Simulation summary

the aqueous ligand substitution [NbO(C<sub>6</sub>H<sub>5</sub>O<sub>2</sub>)(OH)<sub>2</sub>(H<sub>2</sub>O)] + C<sub>6</sub>H<sub>6</sub>O<sub>2</sub> → [Nb(C<sub>6</sub>H<sub>4</sub>O<sub>2</sub>)(C<sub>6</sub>H<sub>5</sub>O<sub>2</sub>)(OH)<sub>2</sub>(H<sub>2</sub>O)] + H<sub>2</sub>O (ligand, in any protonation state: catecholate) was studied in PBE0-D3(BJ)/SMD//B3LYP-D4 with no outer waters (remark: not checked against measurements, and ωB97M-V/SMD's mean absolute error on binding constants is 9.3 log units), where its log10 of the equilibrium constant at 25 °C equals 2.5.

the binding of H<sub>3</sub>PO<sub>4</sub> to [Ge(HPO<sub>4</sub>)(OH)<sub>4</sub>]²⁻ in water to give [Ge(HPO<sub>4</sub>)(H<sub>2</sub>PO<sub>4</sub>)(OH)<sub>3</sub>(H<sub>2</sub>O)]²⁻ (ligand, in any protonation state: phosphate) was studied in PBE0-D3(BJ)/SMD//B3LYP-D4 with no outer waters (remark: not checked against measurements, and ωB97M-V/SMD's mean absolute error on binding constants is 9.3 log units), where its log10 of the equilibrium constant at 25 °C equals 7.6.